First-principles data

* H interstitial at Si3N4/polar Al0.25Ga0.75N interfaces, 3.6 Å into the Al0.25Ga0.75N from interface 1, the metal face, (0001), of Al0.25Ga0.75N against Si3N4, bonded to 1 N at charge +1, bonded to 1 Al + 2 Ga at charge -1, Fermi level at the VBM of Al0.25Ga0.75N, against H2 molecules: HSE06 (remark: one site in one model; not checked against measurements) defect formation energy in charge state +1 -0.96 eV
* amorphous 2:1:1 indium-gallium-zinc oxide, Zn atom (bonded to 4 O; 3.43 Å from the defect) at interstitial H (charge -1; as H on metal; nearest metals In at 1.8 Å, Ga at 2.4 Å, In at 2.6 Å, In at 3.2 Å and Zn at 3.4 Å): LAK on r²SCAN geometries (remark: such values missed their lab check; a learned potential made the glass; usually not the lowest form at this charge; includes a lasting rearrangement of the glass) C_Q(⁶⁷Zn) 27.2 MHz
* Mo2N in I41/amd, Co on N's site, rich limits set by the pure elements or spontaneous vacancies, ignoring other compounds: optB86b-vdW on r²SCAN geometries (remark: not checked against measurements; the host's order may not be its lowest; the perfect host can distort, which makes this less sure) E_sol(Co), Mo-rich, μ_Co = E_bulk(Co) 3.55 eV, E_sol(Co), N-rich, μ_Co = E_bulk(Co) 4.05 eV
* polar orthorhombic (Pca21) HfO2 with Ti on 18.8% of the cation sites, stress-free, one quasi-random Hf26Ti6O64 cell, lowest unconstrained path found for polarization reversal in 32 formula units: r²SCAN+rVV10 (remark: the saddle is unconfirmed) cell volume per cation at the saddle point 34.07 Å³, calculated bandgap (at the transition state) 3.60 eV
* gaseous Hf(NMe2)3(OiPr)⁻, doublet, anion of: tris(dimethylamido)(isopropoxo)hafnium: ωB97X-D3(BJ) (remark: the ion is at best metastable) Hirshfeld partial charge on hafnium 0.49 e, minimum Hirshfeld fragment charge q(NMe₂) of one dimethylamido ligand -0.42 e, most positive Hirshfeld (stockholder) charge on a coordinated N(CH₃)₂ group -0.34 e, net Hirshfeld charge on the OiPr ligand -0.39 e, Hirshfeld spin population on the Hf atom 0.69, minimum Hirshfeld fragment spin population ρ_s among the NMe₂ ligands 0.03
* bare (110) face of tungsten, reaction C5H13O2Si* + H2 → C5H14O2Si + H* at a full inhibitor layer of trimethoxy(propyl)silane (bound by Si(nPr)(OMe)3 → SiC5H13O2* + CH2O* + ½ H2; 2.0 per nm²), 1.48 nm² cell: optB88-vdW//r²SCAN+rVV10 (remark: r2SCAN+rVV10 missed its lab check on layers' densities and losses; a higher saddle may lie on the way; the reference surface relaxed to a lower form) transition-state energy relative to the separated reactants 0.05 eV, maximum barrier from a local minimum on the reaction path 0.95 eV
* SiMe3(NHSiMe3) adsorbed on amorphous SiO2 with 4.1 OH per nm², coverage 0.69 per nm², intact: r²SCAN+rVV10 (remark: one small patch, and a learned potential made the glass; the surface is metastable, as it has a lower form) length of the shortest O-H···N H-bond, measured from the surface H atom to the acceptor 1.70 Å, largest-magnitude change in Si-N bond length on adsorption (signed) 0.043 Å, largest-magnitude change in Si-C bond length on adsorption (signed) -0.011 Å, largest-magnitude change in N-H bond length on adsorption (signed) 0.011 Å
* [Ga(H2O)6]³⁺(aq) + S2O3²⁻(aq) ⇌ [Ga(S2O3)(H2O)5]⁺(aq) + H2O, ligand, in any protonation state: thiosulfate: r²SCAN-D4/SMD//B3LYP-D4 with no outer waters (remark: the same calculation in ωB97M-V/SMD missed its lab check; the method's mean absolute error on like measurements is 8.8 log units) log K for binding at 25 °C 18.2
* Mo(110)/wz-AlN(0001)/Mo(110) heterostructure under short-circuit conditions, 10 cation planes thick, bcc Mo strained to fit the film, abrupt single-domain model, at the interface that the polarization points toward: r²SCAN+rVV10 (remark: not checked against measurements) areal density of contacts between aluminum in the film and molybdenum in the electrode 21.6 per nm², closest Al(film)···Mo(electrode) contact 2.75 Å, mean separation of film Al and electrode Mo atoms in contact across the interface 2.95 Å
* Re at the Σ13 (431)[-111] symmetric tilt grain boundary in bcc Mo, one solute atom per 1.01 nm²: GGA-PBEsol (remark: the same calculation in r2SCAN missed its lab check) segregation energy at the most stable site, relative to a substitutional site in bulk Mo (negative = favorable segregation) -0.34 eV
* (2×1) phase of H-covered Si(001), band of the Ge-H stretch of GeH2 bonded to two Si (the higher in wavenumber of 2 such; one mode per cell) at the reacting site before the step H* + H* → H2(g) (with both atoms from the first of two neighbouring top atoms that aren't dimerised (SiH-H and GeH-H); each site atom also has an outer H), 2.4 nm² cell: r²SCAN+rVV10 d_avg of the bonds involved in the stretching mode 1.530 Å, axial component of the bond's Cartesian interatomic force constant 15.6 eV/Å²
* a 4-layer stack of MoSe2 in AbA BcB AbA BaB stacking, sites lettered from the bottom, anions in capitals: LDA (remark: not checked against measurements) fixed lattice constant (a = a_monolayer) 3.244 Å, ΔV (top vacuum − bottom vacuum) -0.9 mV, 2D electric polarization along the upward surface normal -0.008 pC/m
* Ir(CH2CHCH2)3* → Ir(CH2CHCH2)2* + CH2CHCH2* on Al/Ir-terminated IrAl(110): harmonic transition-state theory on RPBE//rev-vdW-DF2 (remark: only an estimate, as no saddle converged; the reactant is unbound in this method, so this means little) log10 k_f(200 °C) in s⁻¹ 5.3, log10 k_f(300 °C) in s⁻¹ 6.9, log10 k_f(400 °C) in s⁻¹ 8.0
* amorphous 1:3:6 indium-gallium-zinc oxide, Zn atom (with a share of the trapped electrons; neighbours O at 2.02, 2.03 and 2.22 Å; nearest metal Zn at 2.36 Å; 3.41 Å from the defect) at interstitial H (charge -1; as a hydroxyl; nearest metals Zn at 2.5 Å, Zn at 2.5 Å, Zn at 2.6 Å, Zn at 2.8 Å and Zn at 3.0 Å): HSE06 on r²SCAN geometries (remark: such values missed their lab check; a learned potential made the glass; it may ionize in a larger cell; metals trap two of the electrons, and in HSE06 such forms are almost never as stable as charge +1) C_Q(⁶⁷Zn) -26.2 MHz, quadrupolar asymmetry parameter η_Q 0.67
* a-GaZnO (Ga:Zn = 1:1), O atom (neighbours Ga at 1.83 Å (which has 3 O), Zn at 1.94 Å (4 O), Ga at 1.99 Å (5 O); 5.79 Å from the defect) at an O vacancy holding one H (charge 0; as H on metal; the missing O was bonded to 2 Ga and 1 Zn; nearest metals Zn at 1.9 Å, Ga at 1.9 Å, Ga at 2.3 Å, Zn at 3.3 Å and Ga at 3.3 Å): HSE06 on r²SCAN geometries (remark: a learned potential made the glass; this form is never the stable one in HSE06) s-orbital spin population in the atom's PAW sphere 0.004 electrons, l = 1 projected spin population in the atom's PAW augmentation sphere 0.086 electrons
* wurtzite Al0.75Sc0.25N with Y on 16.7% of the cation sites, (0001) film at -2% biaxial strain, one quasi-random Al28Sc12Y8N48 cell: r²SCAN+rVV10 mean Born effective charge of nitrogen at right angles to the c axis -2.84 e, mean Born dynamical charge of N along [0001] or [001] (c axis) -2.95 e